First-principles data

We ran transition-state theory on rev-vdW-DF2//r2SCAN+rVV10 (no better than guessing on published processes) on the initial uptake of (benzene)(1,3-cyclohexadiene)ruthenium after the inhibitor butanethiol (100 Pa; a full layer wherever it stays) on bare TiN(100) versus amorphous Si3N4 with 4.3 NH2 and 4.3 NH per nm² (precursor at 10 Pa) (remark: this method missed its lab check on sticking probabilities; first steps on ideal surfaces, not a film's selectivity; one patch of a glass that a learned potential made; the limits are for a further step that takes 1 s or no time; the slab has a lower form; this approach missed its lab check on selectivity; uptake on Si3N4 may be too low; uptake on TiN(100) may be too low) and found that its lower end of the estimated range of log10 of the TiN(100) versus Si$_{3}$N$_{4}$ uptake-rate ratio at 150 °C is -55.8, its lower end of the estimated range of log10 of the TiN(100) versus Si$_{3}$N$_{4}$ uptake-rate ratio at 250 °C is -45.2, its lower end of the estimated range of log10 of the TiN(100) versus Si$_{3}$N$_{4}$ uptake-rate ratio at 350 °C is -38.0, its upper bound on log10(r_TiN(100)/r_Si$_{3}$N$_{4}$) at 150 °C is -50.0, its upper bound on log10(r_TiN(100)/r_Si$_{3}$N$_{4}$) at 250 °C is -37.7 and its upper bound on log10(r_TiN(100)/r_Si$_{3}$N$_{4}$) at 350 °C is -30.5.